DFT results

[HSE06 (partly with r2SCAN force constants) + T-matrix and Boltzmann transport] β-Si₃N₄ [P6₃/m, no. 176], P substituting for N (P_N), N(6h) site, charge state 0, P displaced off-site on relaxation, defect density 1e20 cm⁻³, isotropic average (remark: the same calculation in r2SCAN missed its lab check; may not be converged in the phonon mesh; this method makes the pure crystal's conductivity far too high): 300 K lattice thermal conductivity with phonon MFPs boundary-limited to 20 nm = 18.9 W/m·K, 300 K lattice thermal conductivity with phonon MFPs boundary-limited to 100 nm = 37.5 W/m·K, 300 K lattice thermal conductivity with phonon MFPs boundary-limited to 1000 nm = 66.7 W/m·K
[scalar-relativistic Hartree-Fock] an isolated pair of neutral Kr and Rb atoms, lowest electronic state found, spin-unrestricted (remark: unlike r2SCAN's): number of unpaired electrons (nα − nβ) at r = 0.35 Å = 3, number of unpaired electrons (nα − nβ) at r = 0.9 Å = 3
[CCSD(T)//ωB97X-D3(BJ)] H-loss channel forming NiH⁻ in DEA to gaseous NiH₂ (remark: not checked against measurements; a ground state's spin is unsure): thermochemical reaction threshold ΔE(0 K) = 1.49 eV
[HSE06 ΔSCF on r2SCAN+rVV10 geometries] (101) surface of α-cristobalite SiO₂ with a single-silanol density of 4.9 nm⁻², C atom (in a molecule with no bond to the surface; bonded to H and 2 C; one of 3 alike) of intact adsorbed pyridine, adsorbed at an areal density of 0.61/nm² (remark: not checked against measurements): core-level C 1s binding-energy shift (relative to C bonded to H and 2 C in gaseous pyridine, 1.39 and 1.39 Å from its heavy neighbours) = 0.08 eV
[r2SCAN+rVV10//rev-vdW-DF2] adsorbed SiH₂Cl₂ on the Si-terminated (011) facet of IrSi (axes chosen so that b < a < c) (remark: the same calculation in rev-vdW-DF2 missed its lab check on binding energies; some starts fell apart, so it may be short-lived): harmonic ΔG_ads at 200 °C, 10 Pa = 0.66 eV, harmonic ΔG_ads at 300 °C, 10 Pa = 0.89 eV, harmonic ΔG_ads at 400 °C, 10 Pa = 1.12 eV
[r2SCAN+rVV10] clean tungsten (110) surface, HfCl4 adsorbed on a full inhibitor layer of pyrrole (bound by pyrrole → C4H4N* + ½ H2; 4.7 per nm²), less one molecule per cell,, surface cell area 1.48 nm² (remark: not checked against measurements): adsorption energy of the intact molecule, negative when bound = -1.55 eV
[DFT (r2SCAN)] InGaZnO₄ [P2/m, no. 10], pair made of a F interstitial and a H interstitial (Fᵢ–Hᵢ), Ga and Zn ordered in rows, charge 0, C1 symmetry, local vibrational mode: the 2nd highest of 6, a bend or wag of H across its bond to O: fractional contribution of the defect's hydrogen atom to the kinetic energy of the mode = 0.93, fraction of the mode's kinetic energy on one O atom 0.97 Å from the defect H atom = 0.06
[PBEsol on r2SCAN+rVV10 geometries] 180-degree domain wall lying in (010) in ferroelectric Pca21 Zr₀.₉₁₁Si₀.₀₈₉O₂, Pbca-type wall with reversal of the tetragonal pattern, polar layer facing polar layer, one random supercell of 168 sites (remark: not checked against measurements; a lower form on the path isn't counted): domain-wall energy = 43 mJ/m²
[r2SCAN+rVV10] oxygen vacancy (V_O) in the vicinity of the Si₄O₅N₂/Si(001) interface, 4.7 Å into the amorphous Si4O5N2 from interface 1, total charge 0, reaction: among the atoms of Si-Si + H2, a step that breaks H-H and forms Si-H and Si-H (remark: one path at one site in one model; may include a change elsewhere in the stack; not checked against measurements): ΔE_rxn = -2.58 eV
[optB88-vdW//rev-vdW-DF2] reaction AlCl* → Al* + Cl* on Al/Ni-terminated NiAl(110) precovered with 10.7 O per nm², supercell area of 0.94 nm² (remark: this method puts whole depositions too far uphill; the surface itself rearranges): energy of reaction with all species adsorbed separately = 1.52 eV
[r2SCAN+rVV10] amorphous phase of Al₂O₃, reaction Al-O + H2O → Al-OH + H-O of one molecule with one Al-O bond, single typical site: bond length 1.78 Å, Al under attack with 5 O neighbors, departing O with 3 Al neighbors and angles to the bond of 129° and 136° (remark: this method missed its lab check on reaction energies; a learned potential made the glass; other bonds change too; the search is unsure in glasses with a metal; the attacked bond doesn't fully break): reaction free energy ΔG (T = 25 °C, p = 1 bar for each gas) = 0.92 eV, reaction free energy ΔG (T = 400 °C, p = 1 bar for each gas) = 1.61 eV, reaction free energy ΔG (T = 900 °C, p = 1 bar for each gas) = 2.51 eV
[optB88-vdW//rev-vdW-DF2] the reaction I2* → 2 I* on Ru/Si-terminated CsCl-type RuSi(110) (remark: the same calculation in rev-vdW-DF2 missed its lab check; no saddle, as the path falls straight to the products; a reactant or product has no intact minimum): Ea,app along the proposed path (gas-phase reactant as reference) = -2.07 eV